First-principles data

Crystal & System & Method & Remark & Quadrupole coupling C_Q of ²H [MHz] & Field-gradient asymmetry η \\
\hline
amorphous InGaZnO4 of low density (5.53 g/cm³) & H atom (neighbours Ga at 1.63 Å (which has 3 O), Zn at 1.76 Å (4 O); nearest O at 2.48 and 2.71 Å) at an O vacancy holding one H (charge +1; as H on metal; the missing O was bonded to 1 Ga and 2 Zn; nearest metals Zn at 2.1 Å, Ga at 2.2 Å, Zn at 2.5 Å, Zn at 3.3 Å and Ga at 3.8 Å) & DFT (r2SCAN) & such values missed their lab check, which had only other elements; a learned potential made the glass; includes a lasting rearrangement of the glass & 0.077 & 0.26 \\